| Compound | Case | Theory | Remark | Result |
|---|---|---|---|---|
| clean TiN (100) facet | SiH3(NSi2H6) adsorbed on a full inhibitor layer of butanethiol (bound by BuSH → C4H9S* + ½ H2; 5.6 per nm²), less one molecule per cell,, lateral cell area: 1.78 nm² | transition-state theory on r²SCAN+rVV10 | not checked against measurements; its electronic state is in doubt; the reference layer relaxed to a lower form; with estimated vibrations | 150 °C rate constant for desorption as the intact molecule, as log10(k/s⁻¹) 12.9 |
| OH-terminated amorphous Al₂O₃ (7.2 OH nm⁻²) | reaction C7H5O2* + H* → PhCOOH at a full inhibitor layer of benzoic acid (bound by PhCOOH + OH* → C7H5O2* + H2O; 4.5 per nm²), lateral cell area: 1.11 nm² | transition-state theory on optB88-vdW//r²SCAN+rVV10 | r2SCAN+rVV10 missed its lab check on layers' densities and losses; one patch of a glass that a learned potential made; the saddle may be that of another motion; the slab has a lower form | Arrhenius activation energy of the forward reaction at 250 °C 1.19 eV; log10 of the forward rate constant in s⁻¹ at 250 °C 2.0; base-10 logarithm of the reverse rate coefficient in s⁻¹ at 250 °C 11.6 |
| bare cobalt(0001) | reaction CoCp2 → C10H9Co* + H* (by C-H scission; CoCp2 = bis(cyclopentadienyl)cobalt) at a full inhibitor layer of butanethiol (bound by BuSH → C4H9S* + ½ H2; 6.1 per nm²), less one molecule per cell,, lateral cell area 1.47 nm², under 10 Pa of gas | transition-state theory on optB88-vdW//r²SCAN+rVV10 | not checked against measurements; a higher saddle may lie on the way; an unconfirmed saddle; assumes that the H is carried off; its electronic state is in doubt; with estimated vibrations | log10 of the site-normalised net rate (s⁻¹) at 150 °C, parallel reactions not considered -10.7; log10 of the site-normalised net rate (s⁻¹) at 250 °C, parallel reactions not considered -8.9; log10 of the site-normalised net rate (s⁻¹) at 350 °C, parallel reactions not considered -7.7 |
| clean NiAl (110) facet | reaction Ru(EtCp)2 → C14H17Ru* + H* (by C-H scission; Ru(EtCp)2 = bis(ethylcyclopentadienyl)ruthenium) at a full inhibitor layer of butanethiol (bound by BuSH → C4H9S* + ½ H2; 6.5 per nm²), lateral cell area: 0.92 nm² | r²SCAN+rVV10 | not checked against measurements; a surface atom is drawn up, over an unknown barrier; an inhibitor lifts off the surface, over an unknown barrier; crowded by its periodic images; from a constrained structure, not a true saddle; includes a rearrangement of the surface; its electronic state is in doubt | energy barrier with respect to the adsorbed state 3.53 eV |
| OH-terminated amorphous SiO₂ (4.1 OH nm⁻²) | reaction [C8H17O3P]H* + Hf(NMe2)4 → [C8H17O3P]Hf(NMe2)3* + HNMe2 (Hf(NMe2)4 = tetrakis(dimethylamido)hafnium) at a full inhibitor layer of octylphosphonic acid (bound by OctPO3H2 + OH* → PC8H18O3* + H2O; 4.1 per nm²), less one molecule per cell,, lateral cell area: 1.45 nm² | ωB97M-V//r²SCAN+rVV10 | not checked against measurements; one patch of a glass that a learned potential made; the reference layer relaxed to a lower form; the slab has a lower form | energy of the adsorbed products relative to the separated reactants -1.85 eV |
| bare rhodium(111) | reaction MoO2Cl2 → MoO2Cl* + Cl* at a full inhibitor layer of aniline (bound by aniline → C6H6N* + ½ H2; 3.0 per nm²), lateral cell area: 0.99 nm² | optB88-vdW//r²SCAN+rVV10 | not checked against measurements; its electronic state is in doubt; r2SCAN+rVV10's magnetism here may be an artefact | ETS − E(separated reactants) -0.28 eV; energy barrier with respect to the adsorbed state 0.79 eV; energy of the adsorbed products relative to the separated reactants -0.99 eV |
| bare copper(100) | tetrakis(dimethylamido)hafnium adsorbed on a full inhibitor layer of butanethiol (bound by BuSH → C4H9S* + ½ H2; 5.9 per nm²), lateral cell area 1.01 nm², under 10 Pa of gas | transition-state theory on r²SCAN+rVV10 | not checked against measurements; with estimated vibrations | log10 of the equilibrium fractional coverage by the intact molecule at 250 °C, ignoring reactions -9.3 |
| β-Si3N4(0001) with 6.0 OH and 6.0 NH per nm², carrying the product of Mo(cht)(CO)3 → Mo(cht)(CO)2* + CO | reaction Mo(cht)(CO)2* + H2 → Mo(cht)(CO)(H2)* + CO, lateral cell area 1.50 nm², under 10 Pa of gas | transition-state theory on optB88-vdW//r²SCAN+rVV10 | not checked against measurements; a lower path may exist; the precursor's own reaction is doubtful; the slab has a lower form | log10 of the site-normalised net rate (s⁻¹) at 150 °C, parallel reactions not considered -16.1; log10 of the site-normalised net rate (s⁻¹) at 250 °C, parallel reactions not considered -12.5; log10 of the site-normalised net rate (s⁻¹) at 350 °C, parallel reactions not considered -10.0; log10 of the site-normalised net rate (s⁻¹) at 450 °C, parallel reactions not considered -8.2 |
| bare molybdenum(110) | bis(ethylbenzene)molybdenum adsorbed on a full inhibitor layer of butylphosphonic acid (bound by BuPO3H2 → PC4H10O3* + ½ H2; 5.9 per nm²), less one molecule per cell,, lateral cell area: 1.54 nm² | transition-state theory on r²SCAN+rVV10 | not checked against measurements; the reference layer relaxed to a lower form; with estimated vibrations | 150 °C rate constant for desorption as the intact molecule, as log10(k/s⁻¹) 12.5 |
| bare ruthenium(0001) | bis(1-dimethylamino-2-propoxo)copper adsorbed, lateral cell area: 1.57 nm² | r²SCAN+rVV10 | the adsorbed molecule has a nearly broken bond | difference in cell dipole moment, after minus before adsorption (positive if its positive end points outward) 1.65 e Å; work function change ΔΦ on adsorption -1.91 eV; shift in the adsorption energy due to zero-point vibrations -0.04 eV; adsorption entropy from harmonic vibrational frequencies at 250 °C and 1 bar -217 J/(mol K) |
| clean CoSi₂(111) terminated by a Si-Co-Si trilayer | reaction MoCl5 → MoCl4* + Cl* at a full inhibitor layer of (dimethylamino)trimethylsilane (bound by SiMe3(NMe2) → SiC5H14N* + H*; 2.7 per nm²), less one molecule per cell,, lateral cell area: 1.10 nm² | optB88-vdW//r²SCAN+rVV10 | not checked against measurements; from a constrained structure, not a true saddle | ETS − E(separated reactants) -2.14 eV; shift of the transition-state energy by the inhibitor, inhibited less uninhibited surface, each at its best site 0.14 eV |
| distorted cubic TaN(100), bare | HfCl4 adsorbed on a full inhibitor layer of ethanol (bound by EtOH → C2H5O* + ½ H2; 7.8 per nm²), lateral cell area 1.54 nm², under 10 Pa of gas | transition-state theory on optB88-vdW//r²SCAN+rVV10 | not checked against measurements; its electronic state is in doubt; the ideal slab's distortion is peculiar to this cell; with estimated vibrations | log10 of the equilibrium fractional coverage by the intact molecule at 250 °C, ignoring reactions -8.8 |
| amorphous HfO2 with 6.7 OH per nm² | reaction O-H* + HfCl4 → O-HfCl3* + HCl at a full inhibitor layer of butylamine (bound by BuNH2 + OH* → C4H10N* + H2O; 4.2 per nm²), 1.19 nm² cell, gas at 10 Pa | transition-state theory on optB88-vdW//r²SCAN+rVV10 | not checked against measurements; from a constrained structure, not a true saddle; one patch of a glass that a learned potential made; the top may be a constrained point on the way into the layer; with estimated vibrations | log10 of the site-normalised net rate (s⁻¹) at 150 °C, parallel reactions not considered 2.5; log10 of the site-normalised net rate (s⁻¹) at 250 °C, parallel reactions not considered 1.9; log10 of the site-normalised net rate (s⁻¹) at 350 °C, parallel reactions not considered 1.5 |
| bare TiC(100) versus amorphous HfO₂ with 6.7 OH per nm² | initial uptake of tetrakis(dimethylamido)hafnium with no inhibitor, precursor pressure of 10 Pa | transition-state theory on r²SCAN+rVV10 (no better than guessing on published processes) | this method missed its lab check on sticking probabilities; first steps on ideal surfaces, not a film's selectivity; one patch of a glass that a learned potential made; this approach missed its lab check on selectivity; uptake on TiC(100) may be too high | log10(rate on TiC(100) / rate on HfO₂) at 150 °C 0.0; log10(rate on TiC(100) / rate on HfO₂) at 250 °C 0.0 |
| bare platinum(111) | reaction HfCp(NMe2)3 → Hf(C5H5)(NMe2)2* + NMe2* (HfCp(NMe2)3 = (cyclopentadienyl)tris(dimethylamido)hafnium), lateral cell area 1.07 nm², under 10 Pa of gas | transition-state theory on r²SCAN+rVV10 | this method missed its lab check on sticking probabilities; crowded by its periodic images; its electronic state is in doubt; other bonds change too; the saddle covers only part of the step; the saddle may be that of another motion | log10 of the frequency factor for reaction of the adsorbed molecule in s⁻¹ at 250 °C 14.1; log10 k_fwd (k_fwd in s⁻¹, adsorbed reactant) at 250 °C 9.5 |
| amorphous WO3 with 4.1 OH per nm² (a model of tungsten's native oxide), carrying the product of O-H* + Ru(EtCp)(NC4H4) → O-Ru(EtCp)* + pyrrole | reaction Ru(EtCp)* + H2 → RuH(EtCp)* + H* (with that H on an atom that held the fragment), lateral cell area: 1.46 nm² | rev-vdW-DF2//r²SCAN+rVV10 | not checked against measurements; one patch of a glass that a learned potential made; the reference surface relaxed to a lower form | ETS − E(separated reactants) 0.88 eV; energy of the adsorbed products relative to the separated reactants 0.42 eV |